| crystal | case | theory | remark | result |
|---|---|---|---|---|
| Ru at the Σ5 (001) twist GB in fcc Rh | 0.72 nm² per solute atom | RPBE | only its sign in r2SCAN was checked against measurements | Rice-Wang change in the work of separation per solute atom (negative if embrittling) (solute at its most stable site on either fracture surface) -0.04 eV |
| Mg substituting for Sc at the Σ5 (210)[001] symmetric tilt grain boundary in L12 Al3Sc | one solute atom per 1.12 nm² | RPBE | not checked against measurements | Rice-Wang change in the work of separation per solute atom (negative if embrittling) (solute at its most stable site on either fracture surface) -0.47 eV |
| N at the Ru(0001)/Ti(0001) coincidence interface | 1 solute per 1.01 nm², 16:13 surface unit cell match, twist angle 13.9°, Ti strain 2.2% and 2.2% | PBEsol | the same calculation in r2SCAN missed its lab check; an idealized interface, with no sites tried inside the Ti; the conductor would break within itself first | Rice-Wang change in the work of separation per solute atom (negative if embrittling) (solute on the Ru fracture surface) 0.65 eV |
| Si at the coincidence interface of Ru(0001) with N-terminated TiN(111) | one solute atom per 1.01 nm², matched at 16:13 surface cells, rotated by 13.9°, TiN strained by 0.3% and 0.3% | r2SCAN | this method missed its lab check; an idealized interface, with no sites tried inside the TiN | Rice-Wang change in the work of separation per solute atom (negative if embrittling) (solute on the TiN fracture surface) -0.59 eV; change in the work of separation per area (solute on the TiN fracture surface) -0.09 J/m² |
| C11b MoSi₂ with Cl substituted on Si sites at the (103)[010] symmetric tilt grain boundary | 0.99 nm² per solute atom | PBEsol | not checked against measurements | Rice-Wang change in the work of separation per solute atom (negative if embrittling) (solute at its most stable site on either fracture surface) -3.67 eV |
| Al at a Σ = 13 (510)[001] symmetric tilt GB in face-centred cubic Cu | 0.98 nm² per solute atom | PBEsol | only its sign in r2SCAN was checked against measurements | Rice-Wang change in the work of separation per solute atom (negative if embrittling) (solute at its most stable site on either fracture surface) 0.14 eV |
| interstitial C at the metastable form of the coincidence interface of C54 TiSi2(001) with N-terminated TiN(111) | one solute atom per 1.38 nm², matched at 7:19 surface cells, rotated by 4.2°, TiN strained by -3.1% and -3.6%, with a the shortest axis and c the longest | RPBE | the same calculation in r2SCAN missed its lab check; an idealized interface, with no sites tried inside the TiN; the clean interface may be only metastable; the fracture surfaces are metastable; the host has moments that may be an artifact; the conductor would break within itself first | Rice-Wang change in the work of separation per solute atom (negative if embrittling) (solute on the TiN fracture surface) -0.29 eV |
| W_Si substitutional defect at the (011) twin boundary in C54-type TiSi₂ | one impurity atom per 1.13 nm², a being the shortest cell edge and c the longest | r2SCAN | not checked against measurements | Rice-Wang change in the work of separation per solute atom (negative if embrittling) (solute at its most stable site on either fracture surface) -0.61 eV; change in the work of separation per area (solute at its most stable site on either fracture surface) -0.09 J/m²; free-surface segregation energy from a substitutional site in bulk TiSi2 (negative if bound) (solute at its most stable site on either fracture surface) -0.93 eV |
| boron impurity at the (112̄3)[11̄00] symmetric tilt boundary in hexagonal close-packed ruthenium | 0.83 nm² per solute atom | PBEsol | only its sign in r2SCAN was checked against measurements | Rice-Wang change in the work of separation per solute atom (negative if embrittling) (solute at its most stable site on either fracture surface) 0.21 eV |
| Cl at the bcc Mo Σ13 (510)[001] symmetric tilt boundary | 0.76 nm² per solute atom | RPBE | only its sign in r2SCAN was checked against measurements | Rice-Wang change in the work of separation per solute atom (negative if embrittling) (solute at its most stable site on either fracture surface) -4.03 eV |
| interstitial N at the coincidence interface of tetragonal MoSi2(110) with two sheets of graphene | one solute atom per 0.71 nm², matched at 4:13 surface cells, rotated by 13.9°, graphene strained by 2.1% and 1.8% | rev-vdW-DF2 | the same calculation in r2SCAN missed its lab check; an idealized interface, with no sites tried inside the graphene | Rice-Wang change in the work of separation per solute atom (negative if embrittling) (solute on the graphene fracture surface) 5.36 eV |
| C at the Ru(0001)/O-terminated α-quartz SiO₂(0001) coincidence interface | area per solute 0.82 nm², supercell with 13:4 surface cells, rotation angle 13.9°, in-plane strains in SiO₂ of -0.9% and -0.9% | RPBE | the same calculation in r2SCAN missed its lab check; an idealized interface, with no sites tried inside the SiO2; the fracture surfaces are metastable; the bare oxygen-rich face may have a lower form | Rice-Wang change in the work of separation per solute atom (negative if embrittling) (solute on the Ru fracture surface) -0.56 eV |
| substitutional Mo at the Rh site of the Σ5 (310)[001] symmetric tilt grain boundary in CsCl-type RhAl | 0.84 nm² per solute atom | PBEsol | not checked against measurements | Rice-Wang change in the work of separation per solute atom (negative if embrittling) (solute at its most stable site on either fracture surface) 0.82 eV |
| N at the coincidence interface of Mo(110) with N-terminated wurtzite AlN(000-1) | area per solute 0.84 nm², supercell with 6:5 surface cells, rotation angle 19.5°, in-plane strains in AlN of 1.4% and -0.6% | r2SCAN | this method missed its lab check; an idealized interface, with no sites tried inside the AlN; includes a transfer of charge that parted faces wouldn't have | Rice-Wang change in the work of separation per solute atom (negative if embrittling) (solute on the AlN fracture surface) 0.95 eV; change in the work of separation per area (solute on the AlN fracture surface) 0.18 J/m² |
| substitutional Cu at the Al site of the Σ5 (310)[001] symmetric tilt grain boundary in CsCl-type RuAl | 0.84 nm² per solute atom | RPBE | not checked against measurements | Rice-Wang change in the work of separation per solute atom (negative if embrittling) (solute at its most stable site on either fracture surface) 0.13 eV |
| Al at the Cu(111)/B1-TaN(111) CSL interface (Ta termination) | area per solute 0.72 nm², supercell with 13:9 surface cells, rotation angle 13.9°, in-plane strains in TaN of -2.3% and -2.3% | RPBE | the same calculation in r2SCAN missed its lab check; an idealized interface, with no sites tried inside the TaN; the partner has distorted; the conductor would break within itself first | Rice-Wang change in the work of separation per solute atom (negative if embrittling) (solute on the TaN fracture surface) 0.54 eV |